Compound, Symmetry, Case, Theory, Remark, Theoretical minimum direct band gap [eV]
Al1 Li1 O2, "P3m1, no. 156", -, GW (G₀W₀@PBEsol), -, 4.338
MgCd4O5, Cm, at 5 GPa, DFT (PBEsol), doubtful: the gap is so narrow that the bands may be crossed or inverted, 0.096
ordered PbZr0.5Ti0.5O3, "P4mm, no. 99", -, PBEsol0, "doubtful: the step to a band edge, which was taken from another method's bands, may not hold here", 4.761
Sc7InN8, R-3m, -, DFT (PBE), -, 1.114